Computed values

crystal  symmetry  functional  lowest zone-center optical phonon frequency (negative if imaginary) [cm-1]
K3Sb  P63/mmc  PET-MAD-S 1.6 (machine-learned potential)  39.72
Rb5AuSe3  P-62m  PET-MAD-S 1.6 (machine-learned potential)  16.87